First-principles data

ωB97M-V//ωB97X-D3(BJ) run on Br⁻ formation from gas-phase AsFBr⁻ by neutral loss of AsF (remark: not checked against measurements; a ground state's spin is unsure) finished: dissociation energy at 0 K = 1.01 eV
ωB97M-V//ωB97X-D3(BJ) run on gas-phase dissociation ReO(OMe)⁻ → ReO⁻ + OCH3 (remark: not checked against measurements) finished: dissociation energy at 0 K = 4.62 eV